First-principles data

## amorphous SiO2 with 4.1 F per nm², etch step (*O)3SiF + H2O(g) → (*O)2SiF(OH) + *OH (H2O breaking the Si-O back bond), at the Si that starts bonded to F at 1.56, O at 1.61, O at 1.62 and O at 1.64 Å, whose 1.62 Å bond breaks, 1.45 nm² cell
r²SCAN+rVV10 results
remark: one edge is a state of the slab's back; one patch of a glass that a learned potential made; one site of one small amorphous model; the surface is metastable, as it has a lower form
calculated HOMO–LUMO gap of the thin slab before the step, including surface states: 6.49 eV
calculated Eg of the thin slab at the TS, surface states included: 6.26 eV
calculated Eg of the thin slab with adsorbed products, surface states included: 6.48 eV